First-principles data

Crystal	System	Theory	Remark	⁶⁷Zn quadrupole coupling constant (C_Q) [MHz]
amorphous InGaZnO4 with a low mass density of 4.75 g cm⁻³	Zn atom (bonded to 3 O and 1 H; to 4 O without the defect; 2.24 Å from the defect) at an O vacancy holding one H (charge -1; as H on metal; the missing O was bonded to 1 Ga and 2 Zn; nearest metals Ga at 1.8 Å, Zn at 2.3 Å, Zn at 2.7 Å, In at 3.1 Å and Ga at 3.8 Å)	LAK on r2SCAN geometries	such values missed their lab check; a learned potential made the glass; metals trap two of the electrons, and in HSE06 such forms are almost never as stable as charge +1	48.1